Calculations on Co4 Ga3 Ge1 in P4/mmm (uniaxial [110] strain of +0.5%) with DFT-HSE06 (remark: doubtful) yield a volume of 11.9 Å³/atom.